CsLuCdTe3 (Cmcm) / r2SCAN+rVV10 / principal component of the electric field gradient at the cesium site: 3.83 ×10²¹ V/m² / cesium electric field gradient (EFG) asymmetry parameter: 0.18 / magnitude of C$_Q$(Cs): 0.318 MHz / highest ν$_{NQR}$(Cs): 0.068 MHz / principal component of the electric field gradient at the lutetium site: 9.75 ×10²¹ V/m² / lutetium electric field gradient (EFG) asymmetry parameter: 0.09